Calculated properties

LAK on r2SCAN geometries gives a Zn atom (bonded to 4 O at 1.90 to 2.08 Å) in amorphous GaZnO_x (Ga/Zn = 1/5) (defect-free quenched configuration #2) (remark: such values missed their lab check; a learned potential made the glass) a quadrupole coupling C_Q of ⁶⁷Zn of 27.5 MHz. PBE0-D3(BJ)//ωB97X-D3(BJ) gives the polar dissociation of an isolated HfF$_4$(CO) molecule to HfF$_4$⁻ and CO⁺ by electron impact (remark: not checked against measurements) a thermochemical threshold energy at 0 K of 13.86 eV. PBEsol ΔSCF on r2SCAN+rVV10 geometries gives a surface Ti atom (bonded to 4 O, and to N of the adsorbate; 1.5 Å below the adsorbate-free surface's top heavy atom) beside the adsorbed product of the step OH* + aniline → NHPh* + H2O on hydroxylated (001) surface of anatase TiO$_2$ with 4.7 terminal OH groups per nm² (surface coverage 0.78 nm⁻²) (remark: the real surface's full reconstruction is left out; its calibration, in a metal, may not carry over; the product may have lower forms; less sure for a transition metal in a compound) a core-level Ti 2p3/2 binding energy (from the vacuum level of the adsorbate-free surface, calibrated to one measured line) of 462.06 eV. r2SCAN meta-GGA predicts that the point defect $\mathrm{Rh_{Sc}}$ in Al$_3$Sc in No. 221 has a Bader charge of Rh of -2.92 e, a magnetic moment of Rh of 0.0 μB, a relaxation volume of -3.7 Å³ and a shortest Rh-Al distance of 2.47 Å. r2SCAN meta-GGA gives an O atom (bonded to 2 In and 1 Ga; 3.48 Å from the defect) at interstitial H (charge -1; as H on metal; nearest metals In at 1.8 Å, Ga at 2.8 Å, In at 3.1 Å, In at 3.1 Å and Zn at 3.2 Å) in low-density amorphous InGaZnO$_4$ (4.75 g/cm³) (remark: such values missed their lab check; a learned potential made the glass; usually not the lowest form at this charge) a quadrupole coupling C_Q of ¹⁷O of 3.21 MHz and a field-gradient asymmetry η of 0.51. HISS + one-dimensional multiphonon theory with HSE06 coupling gives the point defect $\mathrm{Cu_{Ga}}$ in beta-Ga$_2$O$_3$ in No. 12 (Ga site type: 6 × O at mean 2.00 Å, spin polarization 2 μB at q = 0 and 1 μB at q = -1) (remark: from an extrapolated curve; depends on where the coupling is taken; such values missed their lab check badly, and real capture can be far faster) a direct multiphonon capture cross-section at 300 K (electron capture at charge 0) of 7.2e-24 cm². scalar-relativistic Hartree-Fock predicts that an isolated pair of neutral Cl and Ti atoms (lowest electronic state found, head-on collision, by centre-of-mass energy) (remark: not checked against measurements) has a distance of closest approach (at 1000 eV) of 0.467 Å and a distance of closest approach (at 3000 eV) of 0.3049 Å. transition-state theory on optB88-vdW//r2SCAN+rVV10 predicts that the reaction [C2H2N3]* + HfCl4 → Cl* + [C2H2N3]HfCl3* at a full inhibitor layer of 1,2,4-triazole (bound by triazole → C2H2N3* + ½ H2; 5.4 per nm²) on clean Cu(111) (supercell area 1.48 nm², p$_{gas}$ = 10 Pa) (remark: not checked against measurements; from a constrained structure, not a true saddle; the top may be a constrained point on the way into the layer; with estimated vibrations) has a log10 of the rate constant of the reaction from the adsorbed state in s⁻¹ (250 °C) of 1.2. r2SCAN meta-GGA gives the point defect $\mathrm{C_{i}}$ in Zr$_3$Al in No. 221 a relaxation volume (216-site supercell) of 11.2 Å³ and a distance from the defect atom to the nearest Zr atom of 2.25 Å. ωB97M-V//ωB97X-D3(BJ) gives the gas-phase ion-pair formation e⁻ + disilazane → SiH3NH⁺ (rearranged) + SiH3⁻ + e⁻ (remark: not checked against measurements) a thermochemical threshold energy at 0 K of 8.98 eV. rev-vdW-DF2//r2SCAN+rVV10 gives the etch step (*N)3Si(NH2) + HF(g) → (*N)3SiF + NH3(g) (HF replacing NH2) on amorphous Si3N4 with 4.3 NH2 and 4.3 NH per nm² (at the Si that starts bonded to N at 1.72, N at 1.75, N at 1.77 and N at 1.77 Å, whose 1.72 Å bond breaks, 1.16 nm² cell) (remark: not checked against measurements; one patch of a glass that a learned potential made; one site of one small amorphous model; the surface is metastable, as it has a lower form) an adsorption energy before reaction (negative if bound) of -0.97 eV. scalar-relativistic r2SCAN gives the isolated neutral Kr–Te diatomic system (spin-polarized (unrestricted), lowest state found) a net number of unpaired spins (0.3 Å apart) of 4, a net number of unpaired spins (0.35 Å apart) of 4, a net number of unpaired spins (0.4 Å apart) of 2, a net number of unpaired spins (0.45 Å apart) of 4, a net number of unpaired spins (0.5 Å apart) of 4 and a net number of unpaired spins (0.6 Å apart) of 4. r2SCAN+rVV10 predicts that In-doped wurtzite AlN with In on 33.3% of cation sites ((0001) film biaxially strained by -1%, one Al$_{32}$In$_{16}$N$_{48}$ SQS, P reversal in 48 f.u., lowest path found, path unconstrained) (remark: not checked against measurements) has a switching barrier of 97.5 meV per formula unit. PBE0-D3(BJ)//ωB97X-D3(BJ) gives the gas-phase dissociative electron attachment e⁻ + BMe(OMe)2 → B(OMe)2⁻ + CH3 (remark: not checked against measurements) a thermochemical threshold energy at 0 K of 4.06 eV. HSE06 + transition-state theory with r2SCAN prefactors predicts that interstitial H in amorphous In-Ga-Zn oxide (In:Ga:Zn = 2:1:3) (162-atom sample no. 2) (remark: a learned potential made the glass; the activation energy is too high, to judge by measurements) has an activation energy of the defect's diffusivity (charge +1, 100 to 400 °C) of 1.14 eV and a log10 of the diffusivity's Arrhenius prefactor in cm²/s (charge +1, 100 to 400 °C) of -1.2. r2SCAN+rVV10 gives non-polar orthorhombic (Pbcn) HfO2 with Sn on 3.12% of the cation sites (stress-free, one quasi-random Hf31SnO64 cell) (remark: not checked against measurements) a calculated band gap (counting any defect levels) of 5.0 eV.